HF on clean GaAs(110) (coverage 0.74 per nm², intact) was studied in r²SCAN+rVV10 (remark: this method missed its lab check), where its E_ad (negative values indicate attraction to the surface) equals -0.57 eV. A C atom (bonded to H and 2 C, and to Ti of the surface) of intact adsorbed MgCp2 on clean (001)-oriented C54 TiSi2 surface (coverage 0.64 per nm²) was studied in r²SCAN on r²SCAN+rVV10 geometries (remark: the thin slab distorts; the surface is metastable, as it has a lower form; partly dissociated, with a bond stretched by over 18%), where its ground-state partial charge on C from Bader analysis equals -0.26 e, its C Bader charge (core-hole state, incl. hole charge) equals -1.33 e and its gain in QTAIM electron population of the adsorbate due to the core hole (exaggerates the charge transfer) equals 0.42. polar orthorhombic HfO2 (space group 29) with cation-site Mg at 3.12% and compensating O vacancies on 1.56% of the O sublattice ((111) film at -2% biaxial strain, one quasi-random Hf31MgO63 cell, uniform polarization reversal through the tetragonal structure) was studied in r²SCAN+rVV10 (remark: this method missed its lab check; real films switch at far lower fields), where its intrinsic coercive field from max. dE/dP along the path, forward switching equals 14.3 MV/cm and its ideal coercive field from the steepest point of the switching energy profile, backward equals 11.9 MV/cm. The initial uptake of bis(ethylcyclopentadienyl)ruthenium after the inhibitor butylphosphonic acid (100 Pa; a layer with a one-molecule gap in each cell wherever it stays, which leaves SiOCH with none) on Si(100)-(2×1), with one H on each dimer atom versus methylated amorphous SiO2 (a model of SiOCH), with 2.8 Si-CH3 and 1.4 OH per nm² (precursor at 10 Pa) was studied in transition-state theory on optB88-vdW//r²SCAN+rVV10 (no better than guessing on published processes) (remark: r2SCAN+rVV10 missed its lab check on sticking probabilities; first steps on ideal surfaces, not a film's selectivity; one patch of a glass that a learned potential made; the slab may have a lower form; this approach missed its lab check on selectivity; uptake on SiOCH may be too high), where its log10 uptake rate ratio (H-terminated Si/SiOCH) at 250 °C equals -21.6 and its log10 uptake rate ratio (H-terminated Si/SiOCH) at 350 °C equals -19.3. the reaction Hf(HN(CH3)2)N* → HfN* + HN(CH3)2* on Hf/N-terminated HfN(100) was studied in optB88-vdW//rev-vdW-DF2 (remark: the same calculation in rev-vdW-DF2 missed its lab check; the program warned about an electronic state), where its energy barrier for the surface reaction from the adsorbed initial state equals 0.73 eV. An O atom (of a hydroxyl; neighbours Zn at 1.96 Å (which has 4 O), Zn at 2.03 Å (5 O), In at 2.25 Å (5 O); H at 1.040 Å; 1.04 Å from the defect) at an O vacancy holding two H (charge +2; as one H on metal and a hydroxyl; the missing O was bonded to 1 In and 3 Zn; nearest metals Zn at 1.8 Å, In at 2.0 Å, Zn at 2.4 Å, Zn at 2.4 Å and In at 3.6 Å) in amorphous InGaZnO_x (In/Ga/Zn molar ratio 5/1/6) was studied in LAK ΔSCF on r²SCAN geometries (remark: a learned potential made the glass; includes a lasting rearrangement of the glass; without the cell's charged background, about 0.2 eV higher per unit of positive charge), where its ΔBE(O 1s) relative to the O mean in the defect-free film equals 1.00 eV. Within r²SCAN+rVV10//rev-vdW-DF2, the reaction Rh(C2H4)(Cp)* → Rh(C2H4)* + (Cp)* on Si-terminated MnP-type RhSi(011) (axes b < a < c) (remark: this method puts whole depositions too far uphill) is found to have an energy of reaction with all species adsorbed separately of 0.10 eV. An O atom (bonded to 3 In and 1 Zn; 2.57 Å from the defect) at an O vacancy holding two H (charge 0; as two H on metals; the missing O was bonded to 4 In; nearest metals In at 2.1 Å, In at 2.3 Å, In at 2.3 Å, In at 2.5 Å and Zn at 3.5 Å) in low-density amorphous InGaZnO4 (5.53 g/cm³) was studied in LAK on r²SCAN geometries (remark: such values missed their lab check; a learned potential made the glass; the structure isn't a minimum in HSE06), where its NQCC C_Q for ¹⁷O equals 2.92 MHz.